{"formula": "wurtzite InN", "sg": "P63mc", "case": "(10-10) surface, 9.2 Å film", "xc": "HSEsol", "calculated smallest valence-to-conduction band gap at the same k-point [eV]": 0.999, "lab value": "bulk InN (P63mc): band gap 0.68 eV (300 K, direct)"}